Computed values

CaInB$_2$O$_6$ (space group #148), C dopant on a B site (C$_{B}$), 1 in 8
functional: r2SCAN
substitution energy: 0.59 eV